formula, space group, system, method, remark, result
Cu8Se, I4/mmm, "(100) surface, 7.8 Å film", PBEsol, doubtful, density of electronic states g(E) within roughly 0.2 eV on either side of the Fermi level 0.298 states/eV per atom
Ni4ZnO5, -, "(001) film, about 7 Å thick ({110} on the underlying cubic axes), with Fe for the outermost Ni", r2SCAN, -, work function 3.7 eV
Pt2ScY(110) slab, #225, 4.8 Å slab, HSE06, doubtful, density of electronic states g(E) within roughly 0.2 eV on either side of the Fermi level 0.569 states/eV per atom
MoWTa4, -, "(110) slab, slab thickness of about 9 Å", rev-vdW-DF2, -, work function 4.9 eV
Al2B3As3Sb2, #5, "point defect Ga_Al (site 2 of 2), on 1 of 10 sublattice sites", LDA, -, density of electronic states g(E) within roughly 0.4 eV on either side of the Fermi level 0.110 states/eV per atom
KFrCl2, #166, -, PBEsol+SOC, -, arithmetic mean of the Voigt and Reuss shear moduli 7.58 GPa; Young's modulus (Voigt–Reuss–Hill average) 19.58 GPa; C11 24.00 GPa; C12 8.92 GPa; C13 12.93 GPa
Al3Cu3Ni3NbTi2, #44, -, vdW-DF-cx, -, heat of formation -0.4 eV atom⁻¹
PdGeSe4, #10, -, vdW-DF-cx, -, density of electronic states g(E) within roughly 0.2 eV on either side of the Fermi level 0.315 states/eV per atom
AuTa, -, "(101) slab, approximately 12 Å thick, {111} in cubic notation, with niobium replacing the outermost tantalum", PBEsol, -, density of electronic states g(E) within roughly 0.2 eV on either side of the Fermi level 0.815 states/eV per atom
TaBaSe3(10-10) slab, #194, 6.1 Å slab, GAM, -, work function 2.9 eV
Ga2Te2Se, #9, -, GLLB-SC, -, harmonic mean of the directional hole effective masses 0.364 m_0
HgGa4P4Se, R3m, "(11-20) surface, 3.9 Å film", PET-OMat-S (machine-learned potential), -, γ_surf 0.4 J m⁻²
Ta2WCu, P4/mmm, "(110) surface, 11.5 Å film", r2SCAN+SOC, -, γ_surf 2.7 J m⁻²
Cd4PdNi2, #139, -, PET-OMat-S (machine-learned potential), -, Debye temperature (elastic) 228.1 K
AlFeMnV(110) slab, #216, 8.0 Å slab, vdW-DF2, doubtful, net magnetization 0.6 μB per atom
Y2SiS, #141, -, MS-PBEl, doubtful: it includes the strain energy of another functional's geometry, heat of formation -1.5 eV atom⁻¹